At the revPBE level, NiCo2FeB4 (space group Pm) (-3% isotropic strain within the (100) plane) shows a density of states within about 0.2 eV of the Fermi level of 0.286 states/eV per atom, a spin polarisation near the Fermi level of -20.18 % and a largest spin moment on one atom of 0.460 μB.

At the r2SCAN level, Pt3PdSiGe3 (space group Pm) (+0.8% isotropic strain within the (010) plane) shows a density of states within about 0.2 eV of the Fermi level of 0.234 states/eV per atom.

At the PBE level, TaPbTe3 (space group P63/mmc) shows a density of states within about 0.2 eV of the Fermi level of 0.584 states/eV per atom.

At the r2SCAN level, B11 AgZr (space group P4/nmm) (-1.5% isotropic strain within the (100) plane) shows a density of states within about 0.2 eV of the Fermi level of 0.542 states/eV per atom, a mean Fermi velocity of 4.981 10⁵ m/s, an energy relative to the unstrained cell of 4.149 meV/atom and a mean in-plane stress, positive in tension of -2.209 GPa.

According to PBE+rVV10L, MnNiP (space group P-62m) (+1.6% biaxial strain in the (0001) plane, other dimensions held) has a density of states within about 0.2 eV of the Fermi level of 0.711 states/eV per atom, a spin polarisation near the Fermi level of -48.61 % and a largest spin moment on one atom of 2.523 μB.

At the PBE level, FePd2AgO4 (space group C2/m) ((001)-plane biaxial strain: -3%, cell clamped out of plane) shows a density of states within about 0.2 eV of the Fermi level of 0.580 states/eV per atom, a spin polarisation near the Fermi level of -18.43 % and a largest spin moment on one atom of 1.649 μB.

At the r2SCAN+D3(BJ) level, GaInSbAs3 (space group P3m1) (in the InGaAlAs3 lattice) shows a density of states within about 0.2 eV of the Fermi level of 0.436 states/eV per atom.

At the MS2 level, TiHfN2 (space group C2/m) shows a density of states within about 0.2 eV of the Fermi level of 0.385 states/eV per atom.

According to PBE, PtIrNbW (space group Pmm2) has a density of states within about 0.2 eV of the Fermi level of 0.704 states/eV per atom and a mean Fermi velocity of 4.318 10⁵ m/s.

At the PBEsol level, SnPb (space group R-3m) (-3% isotropic strain within the (10-10) plane) shows a density of states within about 0.2 eV of the Fermi level of 0.509 states/eV per atom, a mean Fermi velocity of 13.68 10⁵ m/s and a mean in-plane stress, positive in tension of -1.046 GPa.

According to r2SCAN+rVV10, bcc iridium has a density of states within about 0.2 eV of the Fermi level of 1.065 states/eV per atom, a mean Fermi velocity of 5.828 10⁵ m/s, a spin polarisation near the Fermi level of -27.47 %, a largest spin moment on one atom of 0.775 μB and an energy relative to the fcc structure of 626.6 meV/atom.

At the rVV10 level, Hf2SeTe3 (space group P3m1) (under 6 GPa pressure) shows a density of states within about 0.2 eV of the Fermi level of 0.407 states/eV per atom.

According to LDA, ScBa2SbS6 (space group Fm-3m) has a density of states within about 0.2 eV of the Fermi level of 0.260 states/eV per atom.

At the PBEsol level, LaRh3B (space group Pm-3m) (+1.5% uniaxial strain along [001]) shows a density of states within about 0.2 eV of the Fermi level of 0.722 states/eV per atom, an energy relative to the unstrained cell of 2.686 meV/atom and a uniaxial stress, positive in tension of 3.760 GPa.

At the r2SCAN level, NbHf3 (space group Pmm2) (in the Hf3Zr lattice) shows a density of states within about 0.2 eV of the Fermi level of 1.137 states/eV per atom and a mean Fermi velocity of 3.039 10⁵ m/s.

At the PBE+D3(BJ) level, NbSSe (space group P-6m2) (uniaxially strained by +1% along [1-100]) (remark: doubtful: the differences between the cells may be largely numerical noise or rounding) shows a density of states within about 0.2 eV of the Fermi level of 0.901 states/eV per atom.